DFT results

HSE06 run on Ba1 Cu2 Mg1 Si2 in P-3m1 finished: formation energy per atom = -0.26 eV/atom
r2SCAN0 run on InGaZnO4 in R3m finished: theoretical Eg (direct) = 4.017 eV [measured: InGaZnO4 (R-3m): band gap 3.5 eV (single crystal)]
PET-MAD-S 1.6 (machine-learned potential) run on C2 K1 Pt1 Rb1 in P3m1 finished: C44 = 6.73 GPa, Poisson's ratio (Hill) = 0.311
r2SCAN+D3(BJ) run on H1 Rh1 S2 in Pmn2_1, (010) biaxial strain, ε = +1% finished: volume = 15.8 Å³/atom
r2SCAN run on Cs2Na2Mg4AsP3 in I4mm finished: theoretical E_gap = 1.49 eV
r2SCAN run on C2 Nb4 P1 Zn1 in P-6m2 finished: ρ(300 K) = 32.4 uOhm cm
LDA run on N2 Ti3 W1 in Imma finished: formation energy per atom = -1.52 eV/atom
PBEsol run on Be1 Mg1 Se2 in I-42d finished: theoretical E_gap = 2.61 eV
mBEEF run on Mg2Y in Fd-3m finished: mean density of states in a window of roughly ±0.2 eV centred on EF = 0.969 states/eV per atom
HSE06 run on Pb3GeSe4 in R-3m finished: theoretical Eg (direct) = 0.461 eV
PET-OMat-S (machine-learned potential) run on Bi1 Rb1 Sr1 in P4/nmm finished: formation energy per atom = -0.66 eV/atom
r2SCAN run on Ni1 Sn4 in I4/mmm, (001) biaxial strain, ε = +2.4% finished: a-axis length = 4.491 angstrom, lattice constant c = 12.17 angstrom, calculated density = 7.217 g/cm³, average nearest-neighbor distance = 2.729 angstrom, shortest Sn–neighbor distance in the first coordination shell = 2.729 angstrom, longest Sn–neighbour distance in the first coordination sphere = 3.175 angstrom
MACE-MPA-0 (machine-learned potential) run on Cu4 Pd1 Sb1 in F-43m, at 8 gigapascals finished: lowest optical phonon frequency at Γ (imaginary shown as negative) = 60.09 1/cm
LDA run on C1 Hf2 N3 Nb2 in P4/mmm (remark: doubtful: it includes the strain energy of another functional's geometry) finished: formation energy per atom = -1.63 eV/atom
r2SCAN run on Ca2 Cl5 Rb1 in Immm finished: longest Rb–neighbour distance in the first coordination sphere = 3.557 angstrom
PBEsol run on Co2 Ga1 Ge1 Sr2 in P4mm finished: mean density of states in a window of roughly ±0.2 eV centred on EF = 0.737 states/eV per atom, G_Hill = 22.42 GPa, Hill-averaged Young's modulus = 53.19 GPa, C11 = 115.8 GPa, C12 = 27.35 GPa, C13 = 22.68 GPa
rVV10 run on Ge1 S3 Se1 Zr1 in Cmc2_1 finished: hole conductivity effective mass (directional harmonic mean) = 0.527 m_e, G_Hill = 18.33 GPa, Hill-averaged Young's modulus = 46.08 GPa, Poisson's ratio (Hill) = 0.257
r2SCAN run on Cd1 F6 He2 Hf1 in Fm-3m finished: formation energy per atom = -2.77 eV/atom
r2SCAN-L run on Al5 As2 P3 in R3m finished: hole conductivity effective mass (directional harmonic mean) = 0.346 m_e
HISS+SOC run on CaIrRuGe2 in I-4m2 finished: mean density of states in a window of roughly ±0.2 eV centred on EF = 0.333 states/eV per atom
r2SCAN run on Cu1 Sn1 Sr1 Zn2 in Imm2 finished: λe-ph = 0.542, electron mean free path (EMFP) at 300 K = 6.408 nm
WC run on Cs1 Hg1 Na1 S2 in I-4m2 finished: ΘD (elastic) = 173.5 K
PET-MAD-S 1.6 (machine-learned potential) run on Cu1 Li1 Sb2 Sr2 in P-6m2 finished: incompressibility = 41 GPa
HSE06 run on Al1 B1 N2 in R3m, at 20 gigapascals finished: theoretical E_gap = 4.15 eV